DFT results

O₂/CoSi₂(110) with mixed Co/Si termination was studied in rev-vdW-DF2, where its zero-point energy change on adsorption equals 0.04 eV, its net Bader charge on the adsorbate equals -1.59 e, its work function change on adsorption (one adsorbate per 1.21 nm²) equals 0.32 eV and its highest harmonic wavenumber of the adsorbate equals 601 cm-1.
N₂O(ads) on Ru(0001) was studied in rev-vdW-DF2 (remark: some starts fell apart, so it may be short-lived), where its zero-point energy change on adsorption equals -0.04 eV, its net Bader charge on the adsorbate equals -1.16 e, its work function change on adsorption (one adsorbate per 1.02 nm²) equals 0.33 eV and its highest harmonic wavenumber of the adsorbate equals 849 cm-1.
Within rev-vdW-DF2, I* on Ni/Si-terminated NiSi(111) is found to have a zero-point energy change on adsorption of 0.01 eV, a net Bader charge on the adsorbate of -0.45 e, a work function change on adsorption (one adsorbate per 1.16 nm²) of 0.08 eV and a highest harmonic wavenumber of the adsorbate of 136 cm-1.